atomic chlorine on the bare InAs(110) surface, coverage 0.64 per nm² by r2SCAN+rVV10 (remark: this method missed its lab check; a self-trapped state could be lower; the gap nearly closes, so it's sensitive to the cell and method) => Ead (negative values indicate attraction to the surface) -2.48 eV, adsorption energy with respect to 1/2 Cl₂(g) -1.18 eV
NH3 adsorbed on amorphous InGaZnO4 with 6.9 OH per nm², coverage 0.86 per nm², intact by rev-vdW-DF2//r2SCAN+rVV10 (remark: not checked against measurements; one small patch, and a learned potential made the glass; the surface is metastable, as it has a lower form) => Ead (negative values indicate attraction to the surface) -0.90 eV
SiCl₂/Mo₃Si(110) (Si-terminated) by RPBE//rev-vdW-DF2 (remark: the same calculation in rev-vdW-DF2 missed its lab check) => adsorption energy, with more negative values meaning stronger binding -1.65 eV, reaction energy to form it from the gases HCl, SiH₄ and H₂ -1.73 eV
CO₂ adsorbed on Ir(111) with an O precoverage of 5.8 nm⁻², 1.03 nm² cell by optB88-vdW//rev-vdW-DF2 (remark: the same calculation in rev-vdW-DF2 missed its lab check on clean surfaces) => adsorption energy, with more negative values meaning stronger binding -0.31 eV, adsorption energy penalty vs. the clean surface (positive = weaker binding) -0.09 eV
W(NtBu)2(NMe2)2 adsorbed on a free monolayer of MoS2, coverage 0.72 per nm², intact by rev-vdW-DF2//r2SCAN+rVV10 (remark: not checked against measurements) => Ead (negative values indicate attraction to the surface) -0.81 eV
N₂H₄ adsorbed on OH-terminated 4H-SiC(0001), with one OH on each top Si atom, coverage 1.02 per nm², intact by r2SCAN+rVV10 (remark: not checked against measurements; an idealized termination) => Ead (negative values indicate attraction to the surface) -0.61 eV
tBuOH adsorbed on bare Rh(111), coverage 1.01 per nm², intact by rev-vdW-DF2 (remark: the same calculation in r2SCAN+rVV10 missed its lab check) => Ead (negative values indicate attraction to the surface) -0.83 eV
SiH3(NMe2) adsorbed on amorphous SiO2 with 4.1 F per nm², coverage 0.69 per nm², intact by r2SCAN+rVV10 (remark: not checked against measurements; one small patch, and a learned potential made the glass; the surface is metastable, as it has a lower form) => Ead (negative values indicate attraction to the surface) -0.54 eV